DFT results

With optB86b-vdW on r2SCAN geometries, we obtain for Cr in solid solution in RuSi (Pm-3m, No. 221) (element-rich limits at μ_i = μ_i(pure element) or where a vacancy formation energy reaches zero, other compounds neglected) (remark: the same calculation in r2SCAN missed its lab check) an equilibrium activation energy of diffusion by Si vacancies, from its most stable site (Ru-rich) of 3.77 eV and an equilibrium activation energy of diffusion by Si vacancies, from its most stable site (Si-rich) of 5.58 eV.
With PBEsol on r2SCAN geometries, we obtain for dissolved Sn in TiSi2 (Cmcm) (rich limits set by the pure elements or spontaneous vacancies, ignoring other compounds) (remark: the same calculation in r2SCAN missed its lab check) an equilibrium activation energy of diffusion by Si vacancies, from its most stable site (Ti-rich) of 0.54 eV and an equilibrium activation energy of diffusion by Si vacancies, from its most stable site (Si-rich) of 1.55 eV.